crystal & symmetry & system & functional & remark & result \\
\hline
GaAl7P4As4 & P1 & neutral Al vacancy (site 6 of 7), 32-atom cell & HSE06 & doubtful: the moment doesn't fit the electron count, so bands are partly filled on this k-mesh & computed largest spacing between adjacent energy levels near the Fermi level 1.018 eV; computed occupied-unoccupied gap 0.000 eV; total spin magnetic moment of the cell 2 Bohr magnetons; highest spin moment of any atom 0.422 Bohr magnetons \\
NiSiTa & R$\bar{3}$m & Ge-for-Si substitution, on 1 of 8 sublattice sites & r²SCAN & - & DOS near E$_{F}$ (about ±0.4 eV) 0.508 states/eV per atom \\
Ge$_{3}$Sc$_{5}$ & P6$_{3}$/mcm & vanadium-for-Ge substitution, on 1 of 12 sublattice sites & r²SCAN & - & DOS near E$_{F}$ (about ±0.4 eV) 0.633 states/eV per atom; spin polarisation of the electronic states near the Fermi level -7.92 %; total spin magnetic moment of the cell 4.473 Bohr magnetons; highest spin moment of any atom 2.783 Bohr magnetons \\
TeZn & P6$_{4}$22 & Ti-for-Zn substitution, on 1 of 12 sublattice sites & r²SCAN & - & total spin magnetic moment of the cell 2 Bohr magnetons; highest spin moment of any atom 1.630 Bohr magnetons \\
(1 0 0) InZr$_{5}$ surface & Cmmm & t$_{film}$ = 8.8 Å & vdW-DF & doubtful: it includes the strain energy of another functional's geometry & surface energy 1.5 J m-2 \\
Al$_{2}$BaSn$_{2}$ & P4/nmm & - & r2SCAN+SOC & - & ΔE$_{f}$ -0.3 eV atom⁻¹ \\
Mg2CdZn3O6 & Pm & neutral Mg vacancy (site 1 of 2), 24-atom cell, from the pure elements & r2SCAN+D3(BJ)-ATM & - & defect formation enthalpy ΔH$_{f}$ 8.9 eV \\
AgCa$_{2}$CoCuO$_{2}$S$_{2}$ & I$\bar{4}$m2 & - & PBEsol & - & total magnetic moment per atom 0.2 Bohr magnetons per atom \\
Ba3LaAg4 & P4/mmm & (110) surface, 13.9 Å film & PBEsol & - & surface energy 0.6 J m-2 \\
Pd$_{12}$Sn$_{3}$W & P4/mmm & neutral Pd vacancy (site 3 of 5), 32-site supercell & HSE06 & - & DOS near E$_{F}$ (about ±0.4 eV) 0.406 states/eV per atom \\
Ti13Ni2 & P-1 & (110) surface, 8.3 Å film & PBEsol & - & work function 3.7 eV \\
Ag$_{2}$AsBa$_{2}$Sb & P$\bar{6}$m2 & neutral Ba vacancy, 24-site supercell & r²SCAN & - & mean outward NN displacement Δr around the defect -0.033 Å; displacement d$_{max}$ of the most displaced host atom 0.173 Å \\